First-principles data

ZnCu$_{2}$Cl$_{4}$ [P$\bar{4}$2m, No. 111] / DFT (r2SCAN) / hole effective mass m$_{h}$* harmonically averaged over directions 2.044 m₀ / ω$_{max}$(Γ) of the simulation cell 283.6 cm⁻¹
Si$_{3}$Ge$_{2}$Sn [Imm2, No. 44] / AM05 (remark: doubtful: the gap is so narrow that the bands may be inverted) / hole effective mass m$_{h}$* harmonically averaged over directions 0.123 m₀
CaSF [C2/m, No. 12] / DFT-PBEsol (remark: doubtful: it relaxed to a cell whose proportions differ from the given one's by over 8%) / hole effective mass m$_{h}$* harmonically averaged over directions 1.057 m₀ / Hill-averaged shear modulus G$_{H}$ 19.85 GPa / VRH-averaged elastic modulus E 54.08 GPa / Voigt-Reuss-Hill Poisson ratio ν$_{VRH}$ 0.362
H$_{6}$S$_{2}$IBr [R3m, No. 160] / LAK / hole effective mass m$_{h}$* harmonically averaged over directions 1.014 m₀
AlInSe$_{2}$ [C2/c, No. 15] / DFT (r2SCAN) / hole effective mass m$_{h}$* harmonically averaged over directions 0.477 m₀ / Hill-averaged shear modulus G$_{H}$ 11.41 GPa / VRH-averaged elastic modulus E 28.75 GPa / Voigt-Reuss-Hill Poisson ratio ν$_{VRH}$ 0.260 / v$_{L}$ (polycrystal) 2.781 km/s
MgZn5S4Se2 [P3m1] / r2SCAN+D3(BJ)-ATM / hole effective mass m$_{h}$* harmonically averaged over directions 0.460 m₀
AlGa$_{2}$In$_{3}$P$_{6}$ [P3m1, No. 156] / DFT-PBEsol / hole effective mass m$_{h}$* harmonically averaged over directions 0.251 m₀ / Hill-averaged shear modulus G$_{H}$ 38.15 GPa / VRH-averaged elastic modulus E 97.68 GPa / stiffness matrix element C11 127.2 GPa / stiffness matrix element C12 50.14 GPa
CdSrNa$_{2}$Cl$_{6}$ [Fm$\bar{3}$m, No. 225] / optB88-vdW (remark: doubtful) / hole effective mass m$_{h}$* harmonically averaged over directions 1.964 m₀
MgCaS$_{2}$ [P4/mmm, No. 123] / DFT (r2SCAN) / hole effective mass m$_{h}$* harmonically averaged over directions 0.495 m₀
Zn$_{4}$STe$_{3}$ [P3m1, No. 156] / r2SCAN+D3(BJ) / hole effective mass m$_{h}$* harmonically averaged over directions 0.293 m₀
GaTlSrP$_{2}$ [C2/m, No. 12] / hybrid DFT (HSE06) / hole effective mass m$_{h}$* harmonically averaged over directions 0.093 m₀ / mixing enthalpy with respect to R$\bar{3}$m SrGa$_{2}$P$_{2}$ and R$\bar{3}$m SrTl$_{2}$P$_{2}$ -5.750 meV atom⁻¹
YBa$_{2}$O$_{3}$F [P4/nmm, No. 129] / r2SCAN+D3(BJ)-ATM / hole effective mass m$_{h}$* harmonically averaged over directions 1.206 m₀
VCu$_{2}$LiSe$_{3}$S [Cm, No. 8] / DFT-PBEsol (remark: doubtful) / hole effective mass m$_{h}$* harmonically averaged over directions 0.629 m₀
InB$_{3}$N$_{4}$ [Cm, No. 8] / DFT-PBEsol (remark: doubtful) / hole effective mass m$_{h}$* harmonically averaged over directions 0.927 m₀
AlInHg$_{2}$Cl$_{4}$ [Cm, No. 8] / DFT-PBEsol / hole effective mass m$_{h}$* harmonically averaged over directions 0.170 m₀ / Hill-averaged shear modulus G$_{H}$ 3.67 GPa / VRH-averaged elastic modulus E 9.78 GPa / Voigt-Reuss-Hill Poisson ratio ν$_{VRH}$ 0.332 / v$_{L}$ (polycrystal) 1.754 km/s
Li₂MnSnSe₄ [No. 82] / DFT-PBEsol (remark: doubtful) / hole effective mass m$_{h}$* harmonically averaged over directions 1.457 m₀